a-Si3N4 with 4.3 NH2/nm² and 4.3 NH/nm², butyl(dimethylamino)dimethylsilane adsorbed, cell footprint 2.33 nm² by rev-vdW-DF2//r2SCAN+rVV10 (remark: not checked against measurements; one patch of a glass that a learned potential made; the slab has a lower form) => molecular adsorption energy (negative if bound) -0.75 eV